First-principles data

| crystal | case | theory | remark | result |
|---|---|---|---|---|
| H2O adsorption complex on OH-covered amorphous InGaZnO4, with 6.9 OH groups/nm² | coverage 0.86 × 10¹⁴ cm⁻², molecular state | r2SCAN+rVV10 | one small patch, and a learned potential made the glass; the surface is metastable, as it has a lower form | shortest bond from adsorbate O to surface Ga 2.19 Å; shortest hydrogen bond (O-H···O, from the adsorbate's H to the acceptor) 1.62 Å; largest change in O-H bond length on adsorption 0.044 Å |
| CO2/β-Ga2O3(010) adsorption system, bare surface | coverage 0.73 × 10¹⁴ cm⁻², molecular state | r2SCAN+rVV10 | the surface is metastable, as it has a lower form | shortest bond from adsorbate O to surface Ga 1.91 Å; shortest bond from adsorbate C to surface O 1.35 Å; largest change in C-O bond length on adsorption 0.123 Å |
| atomic O adsorbed on GaN(0001), with three Cl for every four top Ga atoms | surface coverage 0.95 /nm² | r2SCAN+rVV10 | the slab has an unscreened polarization field; a bond of the surface opens | shortest bond from adsorbate O to surface Ga 1.89 Å; shortest bond from adsorbate O to surface Cl 1.66 Å |
| EtOH adsorbed on bare GaAs(110) | coverage 0.74 × 10¹⁴ cm⁻², molecular state | r2SCAN+rVV10 | - | shortest bond from adsorbate O to surface Ga 2.08 Å; largest change in C-O bond length on adsorption 0.028 Å; largest change in O-H bond length on adsorption 0.020 Å |